DFT results

r²SCAN gives Li4CuPBrCl (Imm2) a formation energy per atom of -1.12 eV per atom. HSE predicts that TaGeSe2 (P-6m2) has a formation energy per atom of -0.51 eV per atom. PET-OMAD-S (machine-learned potential) predicts that ScTaP2 (I41/amd) has a formation energy per atom of -1.09 eV per atom. GGA-PBEsol predicts that barium indate (P21/c) has a formation energy per atom of -1.96 eV per atom. HSE predicts that ordered Nb4CuAl0.5In0.5 (P422) has a formation energy per atom of 0.07 eV per atom. PET-MAD-S 1.6 (machine-learned potential) predicts that TiMo2VSi4 (Pmm2) has a formation energy per atom of -0.29 eV per atom. r²SCAN predicts that Sr2CAs2BrI (Cm) has a formation energy per atom of -1.03 eV per atom. GGA-PBEsol gives BaAuInGe2 (I4mm) a formation energy per atom of -0.49 eV per atom. GGA-PBEsol gives RuNiMgGa (F-43m) a formation energy per atom of -0.24 eV per atom. GGA-PBEsol gives ScMo2Si2 (P4/mbm) a formation energy per atom of -0.55 eV per atom. PET-OMAD-S (machine-learned potential) predicts that ordered CaAl2Se0.5S3.5 (Pm) has a formation energy per atom of -1.39 eV per atom. r²SCAN gives Ba2CaTe3 (P-3m1) a formation energy per atom of -2.03 eV per atom. PET-MAD-S 1.6 (machine-learned potential) gives Cd6S2TeSe3 (Cm) a formation energy per atom of -0.73 eV per atom. AM05 predicts that PtPdNi4 (F-43m) has a formation energy per atom of 0.03 eV per atom. vdW-DF-cx predicts that HfSc3Ga4Sb4 (I4mm) (remark: doubtful: it includes the strain energy of another functional's geometry) has a formation energy per atom of -0.51 eV per atom. HSE predicts that Hg2Mg4S3Se3 (P3m1) has a formation energy per atom of -1.06 eV per atom. GGA-PBEsol predicts that Ga2ZnSnN4 (Pm) has a formation energy per atom of -0.27 eV per atom. GGA-PBEsol predicts that In2B2PSb3 (P3m1) has a formation energy per atom of 0.31 eV per atom. LDA predicts that Ca2AsH (P-3m1) has a formation energy per atom of -0.72 eV per atom. r²SCAN gives AuCu (I41/amd) a formation energy per atom of -0.04 eV per atom. Experimentally, AuCu (phase not stated) has a formation enthalpy of -4.46 kcal/mol, or -0.0967 eV/atom (298.15 K). LDA predicts that TaW2CN2 (Cm) has a formation energy per atom of -1.00 eV per atom. HSE predicts that MgScAu2Si2 (P-6m2) has a formation energy per atom of -0.60 eV per atom. r²SCAN gives ScSbS (P4/nmm) a formation energy per atom of -1.39 eV per atom. PBEsol+D3 gives ordered LiMgSb0.5As0.5 (P4mm) a formation energy per atom of -0.59 eV per atom. LDA gives cubic perovskite lithium barium fluoride (remark: doubtful: it includes the strain energy of another functional's geometry) a formation energy per atom of -3.74 eV per atom. r²SCAN gives Sr3AsBi (Pmmn) a formation energy per atom of -1.24 eV per atom. GGA-PBEsol predicts that aluminum monotelluride (I4/mcm) has a formation energy per atom of -0.15 eV per atom. OFR2 predicts that ordered Zr3.5Ti0.5CN (Imm2) has a formation energy per atom of -1.05 eV per atom. PET-OMAD-S (machine-learned potential) gives Hf2GaC (P63/mmc) a formation energy per atom of -0.81 eV per atom. HSE predicts that HfPt2Ag (I4/mmm) has a formation energy per atom of -0.89 eV per atom. r²SCAN gives La2PSe (R-3m) a formation energy per atom of -2.13 eV per atom. WC predicts that ordered WGe0.5Si1.5 (P4/nmm) (remark: doubtful: it includes the strain energy of another functional's geometry) has a formation energy per atom of -0.28 eV per atom.